First-principles data

At the r2SCAN meta-GGA level, Pt5TaTi4 (P4/mmm, tetragonal) shows a mean Bader basin volume (Ti) of 9.8 Å³, a mean Bader basin volume (Ta) of 13.4 Å³ and a mean Bader basin volume (Pt) of 20.5 Å³.
At the r2SCAN+U level, Mn2CaSi4O12 (P1, triclinic) shows a mean Bader basin volume (Ca) of 11.4 Å³, a mean Bader basin volume (Mn) of 7.9 Å³, a mean Bader basin volume (Si) of 2.8 Å³ and a mean Bader basin volume (O) of 14.7 Å³.
According to r2SCAN meta-GGA, MnKRb2H6 (Fm-3m, cubic) has a mean Bader basin volume (Rb) of 27.3 Å³, a mean Bader basin volume (K) of 20.9 Å³, a mean Bader basin volume (Mn) of 11.7 Å³ and a mean Bader basin volume (H) of 11.5 Å³.
At the r2SCAN+U level, V2LaSr3O8 (Amm2, orthorhombic) shows a mean Bader basin volume (Sr) of 16.0 Å³, a mean Bader basin volume (La) of 18.4 Å³, a mean Bader basin volume (V) of 7.1 Å³ and a mean Bader basin volume (O) of 13.3 Å³.
According to r2SCAN meta-GGA, Rh5CoW2 (Amm2, orthorhombic) has a mean Bader basin volume (W) of 13.2 Å³, a mean Bader basin volume (Co) of 10.8 Å³ and a mean Bader basin volume (Rh) of 14.5 Å³.
According to r2SCAN+rVV10, C8H12CdN8O4 (P21/c) has a mean Bader basin volume (Cd) of 15.1 Å³, a mean Bader basin volume (C) of 9.7 Å³, a mean Bader basin volume (O) of 17.2 Å³, a mean Bader basin volume (N) of 13.8 Å³ and a mean Bader basin volume (H) of 3.4 Å³.
According to r2SCAN meta-GGA, zinc difluoride (Pbcn, orthorhombic) has a mean Bader basin volume (Zn) of 8.6 Å³ and a mean Bader basin volume (F) of 12.7 Å³.
According to r2SCAN meta-GGA, C14 Mg2Sr has a mean Bader basin volume (Sr) of 24.8 Å³ and a mean Bader basin volume (Mg) of 34.7 Å³.